Simulation summary

With harmonic transition-state theory on r2SCAN+rVV10//rev-vdW-DF2, we obtain for Cl loss from SiH3Cl* to form SiH3* and Cl* on the Si-terminated (112) facet of tetragonal-phase MoSi2 already carrying 16.9 Si adatoms per nm² (1.24 nm² cell) (remark: the same calculation in rev-vdW-DF2 missed its lab check on clean surfaces' barriers; the layer has a lower arrangement that the search missed; the surface itself rearranges; counts from the reactant's rearranged layer) a log10 of the reactive sticking coefficient at 300 °C of -5.5.
With RPBE//rev-vdW-DF2, we obtain for SiH2N(CH3)2* → N(CH3)2* + SiH2* on W(110) (remark: not checked against measurements) a reaction energy with each species adsorbed separately of -0.26 eV.
With DFT-r2SCAN, we obtain for polar Pca2₁ orthorhombic Hf0.5Zr0.5O2 ((101) film at +3% biaxial strain, one quasi-random Hf16Zr16O64 cell, single domain, axis 1 the long one and 3 along the polarization as counted from fluorite) (remark: not checked against measurements; functionals disagree widely) a piezoelectric tensor component e33 of -3.50 C m⁻².
Calculations on the gas-phase dissociation Al(iPr)3 → Al(iPr)2 + iPr with PBE0-D3(BJ)//ωB97X-D3(BJ) (remark: not checked against measurements) yield a bond cleavage energy at 0 K of 2.82 eV.
Calculations on tetragonal (P42/nmc) ZrO2 with Sr on 6.25% of the cation sites and compensating vacancies on 3.12% of the O sites, with the dopants filling adjacent cation planes in turn, normal to the polar phase's b axis (stress-free, Zr30Sr2O62 cell) with DFT (LDA) (remark: the same calculation in r2SCAN+rVV10 missed its lab check) yield an average clamped static dielectric constant of 32.9, a lowest principal static dielectric constant at constant strain of 29.3, an intermediate principal value of the clamped static dielectric tensor of 33.8 and a maximum principal value of the clamped static dielectric tensor (constant strain) of 35.5.
Calculations on splitting of chemisorbed CH3CH2CH2CH into adsorbed CH3CH2CH2C and a hydrogen adatom on Si-terminated WSi2(112) with the tetragonal structure with harmonic transition-state theory on r2SCAN+rVV10//rev-vdW-DF2 (remark: the same calculation in rev-vdW-DF2 missed its lab check on barriers) yield a log10(kf/s⁻¹) at 200 °C of 5.8, a log10(kf/s⁻¹) at 300 °C of 7.1, a log10(kf/s⁻¹) at 400 °C of 8.0 and a log10 of the reverse rate constant in s⁻¹ at 300 °C, per site at unit coverages of 2.8.
With rev-vdW-DF2//r2SCAN+rVV10, we obtain for a neutral Y atom on Ga's site in clean (10-10) surface of GaN (1.32 nm² cell) (remark: r2SCAN+rVV10 missed its lab check) an E_seg(6→surface), negative = favourable of -1.51 eV, a 6th-to-2nd-layer segregation energy, negative when segregation is favoured of -0.25 eV, a ΔE_seg(L6→L3), negative for favourable segregation of -0.35 eV and a ΔE_seg (L6 → L4), <0 favourable of -0.02 eV.
With transition-state theory on r2SCAN+rVV10, we obtain for the reaction Ru(dmpd)2 → C14H21Ru* + H* (by C-H scission; Ru(dmpd)2 = bis(2,4-dimethylpentadienyl)ruthenium) on bare C54-TiSi2(001) (1.57 nm² cell, gas at 10 Pa) (remark: this method missed its lab check on sticking probabilities; a higher saddle may lie on the way; other bonds change too; the slab has a lower form) a base-10 logarithm of the reverse rate coefficient in s⁻¹ at 250 °C of 7.8 and a log10 of the reaction probability per impingement at T = 250 °C of 0.0.
Calculations on an inhibitor layer of aniline (bound by aniline → C6H6N* + ½ H2) on bare TiN(100) (1.78 nm² cell) with rev-vdW-DF2//r2SCAN+rVV10 (remark: r2SCAN+rVV10 missed its lab check on layers' densities and losses; its electronic state is in doubt) yield a saturation coverage, until sites run out or further molecules gain over 0.7 eV less than the first of 4.5 molecules per nm².
Calculations on the O3 adsorption complex on clean Ru(0001) (coverage 0.99 per nm², reacted: split into 3 × O (on Ru), 2 O-O bonds opened) with rev-vdW-DF2 (remark: the same calculation in r2SCAN+rVV10 missed its lab check) yield a reactive adsorption energy from the gas (negative if exothermic) of -9.99 eV.
Calculations on a free-standing 0.44 nm diameter [100] nanowire of TaAs (I41md) (3 atoms per repeat, as TaAs2, 300 K, current along the wire) with DFT-r2SCAN (remark: not checked against measurements; the relaxation wasn't fully converged; magnetic here, unlike the bulk, perhaps spuriously) yield a ballistic conductance at E − EF = -0.2 eV of 2.13 G₀, a ballistic conductance at E − EF = -0.1 eV of 2.00 G₀, a ballistic conductance at E − EF = +0.1 eV of 1.64 G₀ and a ballistic conductance at E − EF = +0.2 eV of 1.11 G₀.
With r2SCAN+rVV10, we obtain for AsH3 on hydroxylated α-cristobalite SiO2(101) with 4.9 Q3 silanols per nm² (coverage 0.61 per nm², intact) a deformation energy of the substrate of 0.04 eV, a distortion energy of the adsorbate, E_dist,ads of 0.01 eV, an interaction energy of the strained adsorbate and surface in the distortion/interaction analysis of -0.34 eV, a nonlocal dispersion contribution to the adsorption energy of -0.13 eV, a ZPE change on adsorption of 0.04 eV and a highest normal-mode wavenumber of the adsorbate in the harmonic approximation of 2239 cm^-1.
With LAK, we obtain for Cs (Im-3m) (r2SCAN structure) an average Fermi velocity of 6.38 ×10⁵ m/s.
With PBE0-D3(BJ)//ωB97X-D3(BJ), we obtain for the formation of the CHBrI⁺/I⁻ ion pair in electron collisions with free CHBrI2 molecules (remark: not checked against measurements) a minimum energy thermochemically required for the reaction at 0 K of 6.85 eV.
With B2GP-PLYP-D3(BJ)//ωB97X-D3(BJ), we obtain for the gas-phase ion-pair formation e⁻ + AlH3(PMe3) → AlH3⁻ + PMe3⁺ + e⁻ (remark: not checked against measurements) a minimum energy thermochemically required for the reaction at 0 K of 8.54 eV.
With LAK ΔSCF on r2SCAN geometries, we obtain for an O atom (neighbours Ga at 1.83 Å (which has 4 O), Ga at 1.85 Å (4 O), In at 2.30 Å (3 O); 2.96 Å from the defect) at an O vacancy holding one H (charge -1; as H on metal; the missing O was bonded to 2 In and 1 Zn; nearest metals In at 1.9 Å, In at 2.0 Å, In at 2.6 Å, Ga at 3.2 Å and Ga at 3.3 Å) in amorphous InGaZnO4 (cooled at 270 K/ps) (remark: not checked against measurements; a learned potential made the glass; metals trap two of the electrons, and in HSE06 such forms are almost never as stable as charge +1; includes a lasting rearrangement of the glass; without the cell's charged background, about 0.2 eV higher per unit of positive charge) a ΔBE(O 1s) relative to the O mean in the defect-free film of 0.30 eV.
Calculations on a full inhibitor layer of butyl(dimethylamino)dimethylsilane (bound by SiMe2(nBu)(NMe2) + H* → SiC6H15* + C2H7N) on a-HfO2 (6.7 OH/nm²) (1.19 nm² cell, 2.5 molecules per nm²) with rev-vdW-DF2//r2SCAN+rVV10 (remark: r2SCAN+rVV10 missed its lab check on layers' densities and losses; one patch of a glass that a learned potential made) yield a mean reaction energy, ΔE_rxn, per molecule of -1.01 eV and a reaction energy for reinstating the most weakly bound molecule in the layer of -0.88 eV.
Calculations on P incorporated on the Se sublattice in monoclinic diarsenic triselenide (on the 4e site with 2 As neighbours at a mean 2.41 Å) with G0W0@r2SCAN + r2SCAN+rVV10 relaxation energies (remark: a charge may not be stable; not converged with the cell's size; not checked against measurements) yield an acceptor level (0/-1) above Ev of 0.97 eV.
Calculations on the Ru-Ru pair (Ru on Cu's site) in Cu (Fm-3m) (108-site supercell, 4.39 Å apart, on lattice sites 4.37 Å apart, sharing 2 host neighbours) with DFT-r2SCAN (remark: this method missed its lab check on indium's pairs in Cu and Ag; the interaction reaches far, so further shells and periodic images may matter) yield an Eb (positive if bound) of -0.086 eV.
With CCSD(T)//ωB97X-D3(BJ), we obtain for the gas-phase dissociative ionization e⁻ + SiCl2(CO) → SiCl(CO)⁺ + Cl + 2 e⁻ (remark: not checked against measurements) a minimum energy thermochemically required for the reaction at 0 K of 11.29 eV.
With CCSD(T)//ωB97X-D3(BJ), we obtain for the gas-phase ion-pair formation e⁻ + MoF2(NH2) → MoF(NH2)⁺ + F⁻ + e⁻ (remark: not checked against measurements) a minimum energy thermochemically required for the reaction at 0 K of 9.87 eV.
Calculations on a complex of interstitial C and Pt on a lattice site in Si (elemental silicon) (charge -1, spin 1/2, about Cs symmetry, nucleus: Si with 4 Si at 2.34 to 2.36 Å, 5.27 Å from the atom with the most spin, mean of 2 alike) with r2SCAN on HSE06 geometries (remark: the isotropic part lacks core polarization) yield an A_iso(²⁹Si) of -14.9 MHz and an anisotropic part b of the silicon-29 hyperfine interaction (where A∥ = a + 2b) of -1.48 MHz.
Calculations on the gas-phase dissociative electron attachment e⁻ + GeMe2F2 → GeMe2F⁻ + F with CCSD(T)//ωB97X-D3(BJ) (remark: not checked against measurements) yield a minimum energy thermochemically required for the reaction at 0 K of 4.03 eV.
With ωB97M-V//r2SCAN+rVV10, we obtain for the ligand transfer O* + Hhfac → O-H* + hfac*, which hands hfac to a top Sn atom (originally bonded to 5 O) on pristine rutile SnO2(110) (1.29 nm² cell) (remark: not checked against measurements; a lower path may exist; sensitive to the slab's thickness) a reaction barrier with respect to the adsorbed reactant of 0.10 eV, a TS energy relative to separated reactants of -1.72 eV, a reverse activation energy of 1.69 eV and a highest overall barrier between any state and a later state on the energy profile of 0.10 eV.
Calculations on substitutional Si on the Rh sublattice paired with a single Rh vacancy in Rh2Si (Pnma, no. 62) with DFT-PBEsol (remark: the same calculation in r2SCAN missed its lab check on diffusion in compounds) yield a migration energy Em (∥ c) of 1.28 eV, a c-axis diffusion activation energy Q, E_f + Em, stoichiometric composition at 300 °C of 5.20 eV and a migration energy along c, referenced to the lowest-energy metastable state on the migration path of 1.27 eV.
Calculations on CH2CHC adsorption on Ru/Si-terminated CsCl-type RuSi(110) with rev-vdW-DF2 yield a shortest C–Si bond length between adsorbate and surface of 1.83 Å, a shortest C–Ru bond length between adsorbate and surface of 2.06 Å, a r_max(C–C), adsorbate-internal bonds of 1.43 Å and a maximum C–H bond distance in the adsorbate of 1.10 Å.
With DFT-r2SCAN, we obtain for a freestanding 3.07 nm (111) film of CoSi2 (cobalt disilicide) (Fm-3m, no. 225) (30 atomic layers, both faces Si-terminated and cut 0.77 Å above the next Co layer, with 8.2 O atoms/nm² adsorbed in an ordered layer on the top face) a vertical distance of oxygen above the slab's uppermost atom of 1.01 Å and a closest contact distance from adsorbed oxygen to any silicon atom of 1.60 Å.
Calculations on interstitial O in ZrSi (zirconium monosilicide) (Cmcm, no. 63) with DFT-PBEsol (remark: not checked against measurements) yield a formation energy relative to the most stable O site in the extreme Zr-rich limit, where a native defect has zero formation energy of 2.15 eV, a formation energy relative to the most stable O site in the extreme Si-rich limit, where a native defect has zero formation energy of 0.00 eV and a formation energy relative to the most stable O site, at the midpoint of the chemical potential range of 0.20 eV.
With HISS, we obtain for nitrogen incorporated in place of oxygen in an amorphous In-Zn-O network (In-to-Zn ratio of 1 to 1) (mean over sites) (remark: a learned potential made the glass; not checked against measurements, and a related check on crystals missed; a single hole may be bound too weakly) a donor level (+1/0) below Ec of 1.02 eV, an acceptor level (0/-1) below Ec of 0.77 eV, a donor level (+1/0) above Ev of 1.84 eV and an acceptor level (0/-1) above Ev of 2.09 eV.
Calculations on an O atom (bonded to 2 In and 1 Ga; 2.71 Å from the defect) at an O vacancy holding two H (charge +2; as one H on metal and a hydroxyl; the missing O was bonded to 3 In; nearest metals In at 1.9 Å, In at 2.1 Å, In at 2.3 Å, In at 3.1 Å and Ga at 3.3 Å) in amorphous In-Ga-Zn oxide (In:Ga:Zn = 2:1:1) with HSE06 on r2SCAN geometries (remark: such values missed their lab check; a learned potential made the glass) yield a ¹⁷O quadrupolar coupling constant C_Q of 4.90 MHz.
With r2SCAN + harmonic transition-state theory, we obtain for a C dangling bond (backed by three Si) near the interface of SiO2 on the polar faces of 4H-SiC (0.8 Å into the 4H-SiC from interface 2, the C face, (000-1), of 4H-SiC against SiO2, total charge 0, reaction: C• + H2 → C-H + H) (remark: one path at one site in one model; the H2 is bound to the site; the released atom ends up bonded, not free; only H's modes are counted, with one too many at the saddle; no tunnelling; the same calculation in HSE06 missed its lab check) a hydrogen-to-deuterium isotope effect on the backward reaction rate at 125 °C of 3.9 and a hydrogen-to-deuterium isotope effect on the backward reaction rate at 400 °C of 1.9.
With r2SCAN with HSE06 band edges, we obtain for Cl on As's site in cubic BAs (F-43m) (remark: a lower state may be missing) a lowest stable charge state q of 0.00 e.